{"compound": "SrAg2SiS4", "space_group": "I222", "method": "DFT (PBEsol)", "hole mass (harmonic mean over directions) [m_e]": 0.373, "shear modulus (Hill average) [GPa]": 19.36, "Young's modulus (Hill average) [GPa]": 51.95, "Poisson's ratio (Hill average)": 0.341, "longitudinal speed of sound in a polycrystal [km/s]": 4.221}